DFT results

1. CHCHCHCHCH adsorbed on Rh(111) precovered with 3.0 I per nm², 1.01 nm² cell: r2SCAN+rVV10//rev-vdW-DF2 (remark: the same calculation in rev-vdW-DF2 missed its lab check on clean surfaces; the slab's lower magnetic state isn't used) formation energy ΔE_f with respect to gaseous CH4 and H2 4.62 eV, E_ads − E_ads(clean surface), positive if weaker 0.30 eV
2. CH2CHC* on TiSi2(131) (C54 phase, Si/Ti termination, cell with a < b < c): rev-vdW-DF2 (remark: this method missed its lab check) formation energy ΔE_f with respect to gaseous CH4 and H2 2.55 eV
3. fluorine interstitial (F_i) in a-In-Ga-Zn-O with In:Ga:Zn = 2:1:3, site where it relaxes to a fluoride ion in the -1 charge state, F coordinated to two Zn (1.95, 1.96 Å) and one In (2.60 Å), Fermi level at the CBM, referenced to ½F2: r²SCAN (remark: a learned potential made the glass; not checked against measurements; one site in one model) E_f (q = -1) -2.82 eV
4. a-InGaZnO (In:Ga:Zn = 2:3:1) with one O atom replaced by F, O site originally coordinated by two Ga (1.86, 1.87 Å) and one In (2.30 Å), Fermi level at the CBM, referenced to ½F2 and ½O2: r²SCAN (remark: a learned potential made the glass; not checked against measurements; one site in one model) E_f (q = +1) -0.81 eV, E_f (q = -1) 0.71 eV
5. adsorbed CH2CCH on ε-TaN(10-11) (N termination): rev-vdW-DF2 (remark: this method missed its lab check) formation energy ΔE_f with respect to gaseous CH4 and H2 1.45 eV
6. CH2C(CH2)NH2 adsorbed on the (111) facet of CoSi2 with Si as the terminating layer: optB88-vdW//rev-vdW-DF2 (remark: the same calculation in rev-vdW-DF2 missed its lab check) energy of formation from CH4(g), NH3(g) and H2(g) 2.30 eV
7. interstitial H in amorphous In-Zn oxide (In:Zn = 5:1), mean over 6 sites with 2 In + 1 Zn around the hydroxyl's O, Fermi level at the conduction band minimum, against ½H2: HSE (remark: a learned potential made the glass; not checked against measurements) E_f (q = +1) -1.31 eV
8. star-C4 adsorbed on Si-terminated TaSi2(10-12), star-C4: three bare carbon atoms around a fourth: optB88-vdW//rev-vdW-DF2 (remark: the same calculation in rev-vdW-DF2 missed its lab check) formation energy ΔE_f with respect to gaseous CH4 and H2 5.89 eV
9. interstitial H near the interface of amorphous Al2O3 on amorphous InGaZn4O7, 6.9 Å into the amorphous InGaZn4O7 from interface 2, bonded to 1 O at charge +1, bonded to 1 In + 1 Zn at charge -1, Fermi level at the VBM of amorphous InGaZn4O7, against H2 molecules: HISS (remark: one site in one model; not checked against measurements) E_f (q = -1) 3.34 eV
10. CHNH adsorbed on Ru/Si-terminated CsCl-type RuSi(110): r2SCAN+rVV10//rev-vdW-DF2 (remark: the same calculation in rev-vdW-DF2 missed its lab check) energy of formation from CH4(g), NH3(g) and H2(g) 1.83 eV
11. CH3N(C)CHCH2N(CH2)CH2 adsorbed on Al/Co-terminated CoAl(110): rev-vdW-DF2 (remark: this method missed its lab check) energy of formation from CH4(g), NH3(g) and H2(g) 6.20 eV
12. BF adsorbed on Mo(110): r2SCAN+rVV10//rev-vdW-DF2 (remark: the same calculation in rev-vdW-DF2 missed its lab check) energy of formation from BH3(g), HF(g) and H2(g) -2.74 eV
13. Al(N(CH3)3) adsorbed on Al-terminated Al3Ti(110): r2SCAN+rVV10//rev-vdW-DF2 (remark: the same calculation in rev-vdW-DF2 missed its lab check) formation energy relative to Al(s), CH4(g), NH3(g) and H2(g) 1.93 eV
14. chlorine interstitial (Cl_i) in a-In-Ga-Zn-O with In:Ga:Zn = 1:2:1, vs. ½Cl2, Fermi level set to the CB edge, relaxed site structure for q = -1: twofold-coordinated chloride, r(Cl–Zn) = 2.28 Å and r(Cl–In) = 2.94 Å: r²SCAN (remark: a learned potential made the glass; not checked against measurements; one site in one model; includes a lasting rearrangement of the glass) E_f (q = -1) -1.01 eV
15. O_i defect in amorphous In-Ga oxide, cation ratio In:Ga = 1:5, at a site where it rests at charge 0 as a peroxide ion, with O bonded to Ga at 1.88 Å, Ga at 1.96 Å, and O bonded to Ga at 1.87 Å, Fermi level at the conduction band minimum, against ½O2: HSE (remark: a learned potential made the glass; not checked against measurements, and a related check on crystals missed; one site in one model) E_f (q = 0) 1.24 eV, E_f (q = -2) -1.17 eV
16. Al(C2H5)3Cl on Al/Ir-terminated IrAl(110): rev-vdW-DF2 (remark: this method missed its lab check; a bond is so stretched that an adsorbate may be little more than its pieces; some starts fell apart, so it may be short-lived) formation energy relative to Al(s), CH4(g), HCl(g) and H2(g) 1.53 eV